Simulation summary

Compound & Symmetry & Theory & Volume [Å^3/atom] \\
\hline
hexagonal Al1 Mg3 Pt2 Y3 & P-62m & r²SCAN & 22.0 \\
Y2GaSnGe & Pmmn & r²SCAN & 23.2 \\
rhombohedral Pt2 Se1 Te2 & R-3m & r2SCAN+rVV10 & 22.8 \\
trigonal Al3 Ru4 Sc2 & P-3m1 & r²SCAN & 15.1 \\
LaCo2B2 & I4/mmm & r²SCAN & 13.2 \\
orthorhombic Ag1 Ca4 Cu1 N2 & Amm2 & r²SCAN & 19.6 \\
trigonal Br6 Ga1 Li1 Pa1 & P-31c & r2SCAN+rVV10 & 31.8 \\
tetragonal Cu5 Ga1 Zn2 & I4/mmm & r²SCAN & 12.3 \\